- cubic diamond (C), palladium on a lattice site, charge -1, spin 3/2, about Td symmetry, nucleus: Pd with 12 C at 1.87 to 2.58 Å, part of the defect and with the most spin: HSE06 (remark: transition-metal guests' couplings missed their lab check; the orbital term is left out, and may be large) axial ¹⁰⁵Pd hyperfine coupling b (A∥ = a + 2b) 0.00 MHz